- wurtzite ZnO (P63mc), Na on Zn's site next to Na on Zn's site, charge -1, spin 1/2, about Cs symmetry: hybrid DFT (HSE06) total spin-up minus spin-down population of the Na atoms 0.01 electrons, total spin-up minus spin-down population of the O atoms 0.98 electrons, total spin-up minus spin-down population of the Zn atoms 0.01 electrons